{"compound": "CuCl2", "system": "sheet, +1% biaxial strain in its plane", "method": "r2SCAN", "density of electronic states g(E) within roughly 0.2 eV on either side of the Fermi level [states/eV per atom]": 1.135, "maximum site-projected spin moment [μB]": 0.000}
{"compound": "rhombohedral VNi2AlO6", "space_group": "R3, No. 146", "method": "r2SCAN", "remark": "doubtful: it includes the strain energy of another functional's geometry", "E_f [eV per atom]": -2.13}
{"compound": "Al2InGaO6", "space_group": "P-6m2", "method": "SevenNet-0+D3(BJ) (machine-learned potential)", "cell volume per atom [A^3/atom]": 11.0}
{"compound": "tetragonal In5AlP6", "space_group": "P-4m2, No. 115", "system": "uniaxial strain ∥ [001]: +2.4%", "method": "MACE-MPA-0 (machine-learned potential)", "energy relative to the unstrained structure [meV atom⁻¹]": 2.545, "σ_uniaxial (tensile > 0) [GPa]": 1.379}